Calculated properties

crystal, symmetry, system, functional, result
rhombohedral In4Al3Sb7, No. 160, "R3m configuration, 43% heteroatomic pairs", HSE06, calculated minimum direct energy gap 1.007 eV; relative energy vs. the R3m ordering with 29% heteroatomic pairs -0.706 meV/atom
SrMoAsO2, P4/mmm, -, PET-OMAD-S (machine-learned potential), lowest Γ-point phonon frequency excluding acoustic modes (imaginary reported as negative) -108.4 1/cm
Hf2Mn, I4/mmm, -, PBEsol, elastic Debye temperature θD 202.0 K
orthorhombic K4Au2PBi, No. 38, +2% [100] uniaxial strain, r²SCAN, calculated minimum direct energy gap 1.256 eV